First-principles data

harmonic transition-state theory on RPBE//rev-vdW-DF2 gives the reaction Al(Me-amd)* → Al* + Me-amd* on Ru(10-15) (Me-amd: N,N'-dimethylacetamidinate) a lg(k_fwd/s⁻¹) at 200 °C of 10.9, a lg(k_fwd/s⁻¹) at 300 °C of 11.3, a lg(k_fwd/s⁻¹) at 400 °C of 11.6 and a base-10 logarithm of the per-site reverse rate constant in s⁻¹ at 300 °C and unit coverages of 7.9.

DD-RSH-CAM gives interstitial F in ZnInGaO4 (R3m) (remark: a lower state may be missing; this method missed its lab check on levels) an E_ZPL (electron capture, initial charge 0) of 2.17 eV and a Franck–Condon shift for electron capture at charge 0 of 2.51 eV.

optB88-vdW//rev-vdW-DF2 gives the Si₃H₈/HfSi(210) adsorption system (Si-terminated surface, crystal axes chosen so that b < c < a) (remark: the same calculation in rev-vdW-DF2 missed its lab check; an adsorbate has partly split) an adsorption energy (negative values indicate binding) of -2.26 eV and an E_f (vs. SiH₄(g), H₂(g)) of -2.06 eV.

scalar-relativistic r2SCAN predicts that a pair of neutral Tc and Lu atoms in vacuum (most stable electronic state found) has an energy spacing of the two most stable electronic configurations identified at an interatomic distance of 0.35 Å of 0.01 eV, an energy spacing of the two most stable electronic configurations identified at an interatomic distance of 0.4 Å of 0.44 eV, an energy spacing of the two most stable electronic configurations identified at an interatomic distance of 1.5 Å of 0.99 eV, an energy spacing of the two most stable electronic configurations identified at an interatomic distance of 1.6 Å of 0.31 eV, an energy spacing of the two most stable electronic configurations identified at an interatomic distance of 1.8 Å of 0.75 eV and an energy spacing of the two most stable electronic configurations identified at an interatomic distance of 2 Å of 0.21 eV.

r2SCAN+rVV10//rev-vdW-DF2 predicts that solid Hf(C13H14Si)(NMe2)2 (C13H14Si has SMILES c1c[cH-]c([Si]2(c3cc[cH-]c3)CCC2)c1) (molecular solid in P1̄, primitive cell of 2 formula units, assumed to pack like the corresponding zirconium compound) (remark: the same calculation in rev-vdW-DF2 missed its lab check on differences between like compounds) has an electronic energy change on sublimation (no vibrational terms) of 130.7 kJ/mol and an enthalpy of sublimation at 298 K, estimated as the static sublimation energy minus 2RT of 125.7 kJ/mol.

CCSD(T)//ωB97X-D3(BJ) predicts that the gas-phase ion-pair formation e⁻ + MoO2Me → MoO2⁻ + CH3⁺ + e⁻ (remark: not checked against measurements; some of this molecule's thresholds have a large triples correction) has a thermodynamic threshold (T = 0 K) of 10.76 eV.

DD-RSH-CAM predicts that C_Al in zinc-blende AlP has a shortest C–P bond length, q = +1 of 2.00 Å, a carbon displacement from the lattice site in the +1 charge state of 0.01 Å, a shortest C–P bond length, q = 0 of 2.00 Å, a carbon displacement from the lattice site in the 0 charge state of 0.02 Å, a shortest C–P bond length, q = -1 of 2.04 Å and a carbon displacement from the lattice site in the -1 charge state of 0.01 Å.

r2SCAN with semicore states predicts that an O atom (bonded to 1 In and 2 Zn at 1.89 to 2.05 Å) in amorphous In-Ga-Zn oxide (In:Ga:Zn = 1:3:6) (defect-free, quenched sample 4) (remark: such values missed their lab check; a learned potential made the glass; the sign means little, as η is near 1) has a nuclear quadrupole coupling constant C_Q of ¹⁷O of -3.72 MHz.

HSE gives an O vacancy (charge +1; the missing O was bonded to 2 In and 2 Ga; nearest metals Ga at 1.8 Å, Ga at 2.1 Å, In at 2.2 Å, In at 2.5 Å and Zn at 3.3 Å) in amorphous In-Ga-Zn oxide (In:Ga:Zn = 2:3:1) (remark: not checked against measurements; a learned potential made the glass) an energy above the average of the two neighbouring charge states (positive values indicate a form that is never stable) of 1.80 eV.

ωB97M-V//ωB97X-D3(BJ) predicts that vapor-phase GeCl₂(OH) splitting into neutral GeCl₂ and OH fragments (remark: not checked against measurements) has a bond dissociation energy at 0 K of 2.13 eV.

ωB97M-V//ωB97X-D3(BJ) predicts that the gas-phase ion-pair formation e⁻ + YCl2(SH) → YCl2⁺ + SH⁻ + e⁻ (remark: not checked against measurements) has a thermodynamic threshold (T = 0 K) of 8.35 eV.

RPBE//rev-vdW-DF2 gives C₂H₅* + O* -> C₂H₄* + OH* on Ir (111) (remark: not checked against measurements) a reaction energy relative to isolated adsorbed species, without coadsorbate interactions of 0.07 eV.

PBE0-D3(BJ)//ωB97X-D3(BJ) gives the gas-phase ion-pair formation e⁻ + InCl(NMe2)2 → InCl(NMe2)⁺ (as loosely held pieces) + NMe2⁻ + e⁻ (remark: not checked against measurements) a thermodynamic threshold (T = 0 K) of 7.04 eV.

ωB97X-D3(BJ) gives gaseous Mo(C4H6)(CO)2⁺ (doublet, cation of: (butadiene)dicarbonylmolybdenum) (remark: a ground state's spin is unsure) a shortest Mo–C bond length (central atom to ligand) of 1.981 Å, a longest Mo–C distance from the central atom to a ligand of 2.274 Å, a C-Mo-C bond angle of 93 deg, a smallest C-Mo-C4H6 angle of 97 degrees and a largest C-Mo-C4H6 angle of 130 degrees.

ωB97M-V/SMD//B3LYP-D4 gives aqueous Si-H hydrolysis of the SiGe model cluster Si(GeH₃)₂(SiH₃)-H by H2O (extra explicit H2O: 3, medium: pure water, mechanism: associative) (remark: this method missed its lab check) an electronic energy of the entrance-channel complex relative to the separated-reactant asymptote of -24.9 kJ/mol, an electronic energy of the first transition state (Si–O bond formation with 2 hydrogen transfers) with respect to the isolated reactants of 71.9 kJ/mol, an electronic energy change on forming the intermediate adduct from the isolated reactants of 70.7 kJ/mol, an electronic energy of the second transition state relative to the separated reactants (Si-H breaks and 2 H transfers) of 104.8 kJ/mol and a ΔE_elec of the product complex vs. separated reactants of -43.9 kJ/mol.

r2SCAN + Boltzmann transport with a constant mean free path gives β-SrSi₂ (r2SCAN-relaxed structure) (remark: not checked against measurements) an orbital MR (B ⊥ I, Bλ = 100 T nm, three-axis average) of 2.4 %, an orbital MR (B ⊥ I, Bλ = 1000 T nm, three-axis average) of 50 %, a longitudinal orbital MR (three-axis average, field × mean free path = 100 T nm) of 1.2 % and a longitudinal orbital MR (three-axis average, field × mean free path = 1000 T nm) of 21 %.

scalar-relativistic Hartree-Fock predicts that a pair of neutral Na and Zr atoms in vacuum (most stable electronic state found, E = 0 for the dissociated atoms) (remark: not checked against measurements) has an interaction potential at an internuclear distance of 0.2 Å of 8363.4 eV, an interaction potential at an internuclear distance of 0.25 Å of 5214.2 eV, an interaction potential at an internuclear distance of 0.3 Å of 3401.8 eV, an interaction potential at an internuclear distance of 0.35 Å of 2322.8 eV, an interaction potential at an internuclear distance of 0.4 Å of 1655.4 eV and an interaction potential at an internuclear distance of 0.45 Å of 1221.1 eV.

HSE06-D3(BJ)//r2SCAN+rVV10 predicts that methylsilane adsorbed on methylated amorphous SiO₂ with 2.8 × 10¹⁴ Si-CH₃/cm² and 1.4 × 10¹⁴ OH/cm² (SiOCH model) (1.45 nm² of surface per supercell) (remark: not checked against measurements; one patch of a glass that a learned potential made; the slab may have a lower form) has an energy change on adsorption of the intact molecule (negative if bound) of -0.52 eV.

r²SCAN predicts that interfacial Ti at coincident Mo(110)/TiN(001) (1 solute per 0.84 nm², 12:10 surface unit cell match, twist angle 26.2°, TiN strain -1.9% and -4.1%) (remark: this method missed its lab check; an idealized interface, with no sites tried inside the TiN; the fracture surfaces are metastable) has a free-surface minus interface segregation energy per solute atom (Rice-Wang, negative = embrittling), with the solute on the TiN fracture surface of 3.65 eV and a change in interfacial work of separation ΔW_sep per area, solute on the TiN side after fracture of 0.69 J m⁻².

r²SCAN gives R3m-phase InGaZnO₄ doped on the Ga site at Tl/(Tl + Ga) = 25 at.% (3.1×10²¹ Tl atoms/cm³) (crystalline, Ga and Zn in distinct layers, ordered neutral dopants, lattice constants fixed at pristine r2SCAN values, SOC neglected) (remark: not checked against measurements) a free carriers per dopant in the host bands of 0.00.

r2SCAN+rVV10 predicts that the reaction EtI → I* + C2H5* (EtI = iodoethane) on non-crystalline Al₂O₃ with 7.2 surface OH groups per square nanometer (1.11 nm² of surface per supercell) (remark: not checked against measurements; one patch of a glass that a learned potential made; other bonds change too; the slab has a lower form) has a ΔE, separated reactants → adsorbed products, annealed surface of -0.35 eV.

optB88-vdW on rev-vdW-DF2 geometries predicts that an ordered monolayer of the amine C12H27N (R-NH2 → RNH2*, R = dodecyl) on bare W(110) (3.54 molecules per nm², 1 per cell) (remark: not checked against measurements; noisy by about 0.05 eV) has a WF of the uncoated surface of 5.06 eV.

r2SCAN+rVV10 gives the ligand transfer Cl* + HI → I* + HCl, which hands I to a top Ni atom (originally bonded to 5 Cl) on NiCl₂ (101̄4) (periodic surface cell, 1.44 nm² in area) (remark: this method missed its lab check on barriers; the saddle may be that of another motion) a forward activation barrier starting from the adsorbed reactant of 1.06 eV, a ΔETS (relative to the separated reactants) of 0.63 eV and a barrier for the reverse step, starting from the adsorbed products of 1.02 eV.

transition-state theory with Eckart tunneling on r2SCAN-D4//ωB97X-D3(BJ) predicts that the gas-phase reaction Al(CH3CH(CH3)O)(CH3)2 + cyclo[CH2SiH2CH2SiH2] → Al(CH2SiH2CH2SiH2CH3)(CH3CH(CH3)O)(CH3) (second reactant: a molecular model of a carbosilane ring of two Si; surface modeled: a low-k organosilicate) (remark: not checked against measurements; another of the model's groups binds in the highest saddle, which may lie too low) has a common logarithm of the high-pressure limiting rate coefficient in cm³ molecule⁻¹ s⁻¹ at 100 °C of -28.7, a common logarithm of the high-pressure limiting rate coefficient in cm³ molecule⁻¹ s⁻¹ at 200 °C of -26.1, a common logarithm of the high-pressure limiting rate coefficient in cm³ molecule⁻¹ s⁻¹ at 300 °C of -24.4 and a common logarithm of the high-pressure limiting rate coefficient in cm³ molecule⁻¹ s⁻¹ at 400 °C of -23.2.